DFT results

HISS run on monoclinic InNbO4 (C2/m), (1 1 0) surface, film 11.1 angstroms in thickness (remark: doubtful: it includes the strain energy of another functional's geometry) finished: surface formation energy = 0.8 J/m²
r²SCAN run on cubic HfCo4Ag (F-43m), substitutional rhodium impurity at the cobalt site, 1-in-16 replacement (remark: doubtful) finished: net spin magnetisation per cell = 22.53 μB